DFT results

InGaZnO4 (IGZO) (P2/m), substitutional Tc impurity at the Ga site, ordered-cation model, N↑ − N↓ equivalent to 1 μB at q = +3 and 2 μB at q = +2; HISS (remark: such values missed their lab check); relaxation energy in charge state +3, from the equilibrium geometry of charge state +2 1.04 eV; Huang–Rhys factor S for relaxation in charge state +3 from the geometry of charge state +2 26; effective phonon energy at charge +3, +3/+2 configuration coordinate 35 meV; relaxation energy in charge state +2, from the equilibrium geometry of charge state +3 1.12 eV; Huang–Rhys factor S for relaxation in charge state +2 from the geometry of charge state +3 28; effective phonon energy at charge +2, +3/+2 configuration coordinate 36 meV
YAl3N4 (Cm), Mg on Y's site, an ordered alloy; r2SCAN; net atomic charge of Mg from Bader analysis, defect charge state +1 1.67 e; net atomic charge of Mg from Bader analysis, defect charge state 0 1.68 e; net atomic charge of Mg from Bader analysis, defect charge state -1 1.69 e
porous organosilicate glass (SiCOH) with two methyl groups to three Si; DD-PBE0 on r2SCAN+rVV10 cells (remark: the glass is a bond-switching model); theoretical HOMO-LUMO gap, band tails counted 10.24 eV
amorphous MoO₃ slab with a surface OH density of 4.1 per nm², modeling the native oxide on molybdenum, inhibitor layer of (dimethylamino)trimethylsilane (bound by SiMe3(NMe2) + H* → SiC3H9* + C2H7N), 1.46 nm² cell; rev-vdW-DF2//r2SCAN+rVV10 (remark: r2SCAN+rVV10 missed its lab check on layers' densities and losses; one patch of a glass that a learned potential made); ΔE per molecule added, θ = 0 → 0.7 nm⁻² -1.15 eV; ΔE per molecule added, θ = 0.7 → 1.4 nm⁻² -0.85 eV; ΔE per molecule added, θ = 1.4 → 2 nm⁻² -0.68 eV; ΔE per molecule added, θ = 2 → 2.7 nm⁻² -0.70 eV; ΔE per molecule added, θ = 2.7 → 3.4 nm⁻² -0.24 eV
3C-SiC, O-on-C substitution (OC), charge +1, 1 unpaired electron, no free-carrier scattering, 1e20 defects/cm³; HSE06 (partly with r2SCAN force constants) + T-matrix and Boltzmann transport (remark: the same calculation in r2SCAN missed its lab check on dopants that give free carriers; the defect's scattering is probably a little low; leaves out scattering by the defect's spin or reorientation); κ_L (300 K, boundary MFP 20 nm) 34.2 W/m-K; κ_L (300 K, boundary MFP 100 nm) 84.6 W/m-K; κ_L (300 K, boundary MFP 1000 nm) 150 W/m-K
Hf₀.₅Zr₀.₅O₂:Ti (Pca2₁, Ti on 6.25% of cation sites), (001) film at -3% biaxial strain, one quasi-random Hf15Zr15Ti2O64 cell, uniform polarization reversal through the tetragonal structure; r2SCAN+rVV10; average anion displacement relative to the cations 0.628 Å; path-averaged dynamical charge of the anion -2.07 e
first transition state of Si-Ge bond breaking in the wet etching of SiGe by aqueous HF₂⁻ (cluster model SiF₃-GeH₃), 3 further explicit waters, etchant at 1 mol/L, associative path; at this point: Si-F forms; ωB97M-V/SMD//B3LYP-D4; Wiberg bond index of the Si–Ge bond to the leaving group 0.93; IAO charge on the central Si atom 1.67 e; partial charge on the leaving germanium from intrinsic atomic orbital analysis 0.19 e; WBI(Si–F, forming) 0.15
TaSi₂ (P6₂22), free-standing (0001) nanofilm (thickness 0.44 nm), 2 atomic layers, 300 K, current along [10-10]; PBEsol + non-self-consistent spin-orbit coupling on rescaled r2SCAN geometries (remark: not checked against measurements); ballistic conductance per unit width 4.24 G₀/nm; Sharvin conductance per unit area 0.754 ×10¹⁵ S/m²; ballistic conductance per unit area relative to bulk 2.10; σ/σ_bulk (same constant τ) 2.52
the reaction Ni(dmap)2(g) + 6 SiH2Cl2(g) → NiSi2(s) + 2 CH3N(CH3)CH2C(CH3)O(g) + 4 SiHCl3(g) + 5 H2(g), dmap: 1-dimethylamino-2-propoxide; RPBE//rev-vdW-DF2 (remark: this method missed its lab check, putting depositions too far uphill); E_elec(products) − E_elec(reactants) -0.81 eV; free energy of reaction, ΔG_r, at 200 °C and a partial pressure of 1 bar for each gas -3.87 eV; free energy of reaction, ΔG_r, at 300 °C and a partial pressure of 1 bar for each gas -4.41 eV; free energy of reaction, ΔG_r, at 400 °C and a partial pressure of 1 bar for each gas -4.96 eV
alpha-Ti (P6₃/mmc), Ge-vacancy complex (GeTi–VTi), in the lowest form on its migration path; PBEsol; local magnetic moment on the solute atom 0.0 μB; defect-induced magnetic moment change ΔM 0.0 μB
Mg–I pair (neutral atoms, isolated), lowest electronic state found, relative to the separate atoms; scalar-relativistic PBE0 (remark: not checked against measurements); interaction energy ΔE_int at 0.2 Å 11139.8 eV; interaction energy ΔE_int at 0.25 Å 6874.3 eV; interaction energy ΔE_int at 0.3 Å 4579.4 eV; interaction energy ΔE_int at 0.35 Å 3191.0 eV; interaction energy ΔE_int at 0.4 Å 2259.4 eV; interaction energy ΔE_int at 0.45 Å 1634.6 eV
surface dissociation step H₂(ad) → 2 H(ad) on rhodium(111) with a pre-existing chlorine coverage of 7.0 atoms per nm², 1.01 nm² cell; RPBE//rev-vdW-DF2 (remark: it binds differently on the clean surface); TS energy shift, covered minus clean surface, gas-referenced 0.66 eV
Pb_1 on monolayer MoS₂; transition-state theory on r2SCAN+rVV10 (remark: this method missed its lab check on barriers; the prefactor is assumed, and may be tenfold off); surface-diffusion hop rate per path, lowest-barrier direction, 25 °C 1.2e+10 s⁻¹; surface-diffusion hop rate per path, lowest-barrier direction, 100 °C 5.4e+10 s⁻¹; surface-diffusion hop rate per path, lowest-barrier direction, 250 °C 3.1e+11 s⁻¹
clean Si(001)-2×1, reaction SiH3Cl(g) → SiH2Cl* + H* (dissociative adsorption) at neighbouring atoms of two dimers in one row (bare Si and bare Si), 2.36 nm² cell; transition-state theory on r2SCAN+rVV10 (remark: this method missed its lab check on barriers; the path was followed in a higher electronic state); lg(r/s⁻¹) per free surface site, gas → TS, 1 Torr, 400 °C 2.6; lg(r/s⁻¹) per free surface site, gas → TS, 1 Torr, 600 °C 2.5; lg(r/s⁻¹) per free surface site, gas → TS, 1 Torr, 800 °C 2.5; lg(r/s⁻¹) per free surface site, gas → TS, 1 Torr, 1000 °C 2.5; log10[k(400 °C)/s⁻¹], starting from the adsorbed state 10.1; log10[k(600 °C)/s⁻¹], starting from the adsorbed state 10.7
monoclinic HfO2(010) between TiN(001) electrodes with 3.7 more O per nm², O atom (bonded to 1 Ti at 1.77 Å and 1 Hf at 1.93 Å with an angle of 145°; 2.9 Å from the defect's centre; 1.8 Å into the monoclinic HfO2(010) from the electrode's outer plane) at Al on Hf's site (3.3 Å into the monoclinic HfO2(010) from the electrode's outer plane) in a stack; r2SCAN (remark: one small model of the interface); topological (Bader) charge of O in the ground state -1.18 e; electron gain Δn at the core-hole site (bands within ~1 eV of E_F) 0.00
Si₄O₅N₂ with an amorphous structure, one N2 molecule, at one cell's lowest site, centred 2.83 Å from the nearest atom of the undisturbed glass, closest contact N to O 2.75 Å; rev-vdW-DF2 on r2SCAN+rVV10 geometries (remark: not checked against measurements; a learned potential made the glass); energy of solution from the gas phase (negative if energetically favourable) -0.02 eV